Simulation summary

With PET-OMat-S (machine-learned potential), we obtain for Pb5Se2S2Te (space group Immm) a wavenumber of the lowest-lying optical phonon at the Brillouin zone centre (negative if imaginary) of -55.97 1/cm.
With MACE-MPA-0 (machine-learned potential), we obtain for intermetallic Ta2Nb3Ag (space group Cmmm) a wavenumber of the lowest-lying optical phonon at the Brillouin zone centre (negative if imaginary) of 49.05 1/cm.
Calculations on intermetallic MoRuCoAl (space group Pmmm) with HSEsol yield a wavenumber of the lowest-lying optical phonon at the Brillouin zone centre (negative if imaginary) of 137.5 1/cm.
With SevenNet-l3i5 (machine-learned potential), we obtain for intermetallic HfNi4Au (space group F-43m) a wavenumber of the lowest-lying optical phonon at the Brillouin zone centre (negative if imaginary) of 89.01 1/cm.
Calculations on Hf2GeSiO8 (space group P2/m) with MACE-MPA-0 (machine-learned potential) yield a wavenumber of the lowest-lying optical phonon at the Brillouin zone centre (negative if imaginary) of 98.78 1/cm.
Calculations on intermetallic MoCuCo (space group P2_1/m) with MACE-MPA-0 (machine-learned potential) yield a wavenumber of the lowest-lying optical phonon at the Brillouin zone centre (negative if imaginary) of 109.8 1/cm.
With DFT (PBEsol), we obtain for LiZrIrSi (lithium zirconium iridium silicide) (space group F-43m) a wavenumber of the lowest-lying optical phonon at the Brillouin zone centre (negative if imaginary) of 192.4 1/cm, a mean high-frequency relative permittivity of 16.48, a directionally averaged long-wavelength refractive index of 4.059 and a birefringence (ne − no) of 0.000.
With DFT (PBEsol), we obtain for cubic double perovskite Ba2UZnO6 (+4.5% biaxial strain in the (001) plane) a wavenumber of the lowest-lying optical phonon at the Brillouin zone centre (negative if imaginary) of -95.20 1/cm, a mean high-frequency relative permittivity of 4.832 and a directionally averaged long-wavelength refractive index of 2.198.
Calculations on PbGe2S3 (space group P2_1/m) with PET-OMat-S (machine-learned potential) (remark: doubtful: it relaxed to a cell whose proportions differ from the given one's by over 8%) yield a wavenumber of the lowest-lying optical phonon at the Brillouin zone centre (negative if imaginary) of 21.80 1/cm.
With DFT (PBEsol), we obtain for intermetallic Y2CoPt (space group P4/mmm) a wavenumber of the lowest-lying optical phonon at the Brillouin zone centre (negative if imaginary) of 93.01 1/cm.
With MACE-MPA-0 (machine-learned potential), we obtain for Pb2HgS3 (space group I4/mmm) a wavenumber of the lowest-lying optical phonon at the Brillouin zone centre (negative if imaginary) of -73.36 1/cm.
With DFT (PBEsol), we obtain for Hf2TaRu (space group P4/mmm) a wavenumber of the lowest-lying optical phonon at the Brillouin zone centre (negative if imaginary) of 99.67 1/cm.
Calculations on Mg3Be2Se4Te (space group R3m) with PET-OMat-S (machine-learned potential) yield a wavenumber of the lowest-lying optical phonon at the Brillouin zone centre (negative if imaginary) of 33.17 1/cm.
With MACE-MPA-0 (machine-learned potential), we obtain for intermetallic Ni2AuCuIn2 (space group P3m1) a wavenumber of the lowest-lying optical phonon at the Brillouin zone centre (negative if imaginary) of 56.29 1/cm.
Calculations on ordered Cd0.4Hg0.6Te (space group I-4m2) with PET-OMat-S+D3(BJ) (machine-learned potential) yield a wavenumber of the lowest-lying optical phonon at the Brillouin zone centre (negative if imaginary) of 17.12 1/cm.
Calculations on intermetallic WMnFeAl (space group F-43m) with DFT (r2SCAN) yield a wavenumber of the lowest-lying optical phonon at the Brillouin zone centre (negative if imaginary) of 194.9 1/cm.
Calculations on Sr3TiPbO7 (strontium titanium lead oxide) (space group I4mm) with DFT (PBEsol) yield a wavenumber of the lowest-lying optical phonon at the Brillouin zone centre (negative if imaginary) of -199.7 1/cm, a mean high-frequency relative permittivity of 5.110 and a directionally averaged long-wavelength refractive index of 2.260.
Calculations on CS14 (space group R-3m) (at 4.5 GPa) with PBEsol+D3(BJ) yield a wavenumber of the lowest-lying optical phonon at the Brillouin zone centre (negative if imaginary) of 39.98 1/cm.
Calculations on Ba2InO4 (barium indium oxide) (space group I4/mmm) with SevenNet-l3i5 (machine-learned potential) yield a wavenumber of the lowest-lying optical phonon at the Brillouin zone centre (negative if imaginary) of 64.92 1/cm.
With PET-MAD-S 1.6 (machine-learned potential), we obtain for intermetallic Ti2TaIr (space group P4/mmm) a wavenumber of the lowest-lying optical phonon at the Brillouin zone centre (negative if imaginary) of 113.7 1/cm.
Calculations on intermetallic RuCo4Ir3 (space group Pmmm) with MACE-MPA-0 (machine-learned potential) yield a wavenumber of the lowest-lying optical phonon at the Brillouin zone centre (negative if imaginary) of 88.29 1/cm.
With DFT (r2SCAN), we obtain for L21 Ni2CuSn a wavenumber of the lowest-lying optical phonon at the Brillouin zone centre (negative if imaginary) of 163.6 1/cm.
Calculations on Ba4CuAgSb2O8 (space group I4/mmm) with MACE-MPA-0 (machine-learned potential) yield a wavenumber of the lowest-lying optical phonon at the Brillouin zone centre (negative if imaginary) of -189.8 1/cm.
Calculations on ordered Ba0.5Ca0.5HgBi2 (space group Imma) with PET-OMAD-S (machine-learned potential) yield a wavenumber of the lowest-lying optical phonon at the Brillouin zone centre (negative if imaginary) of 13.62 1/cm.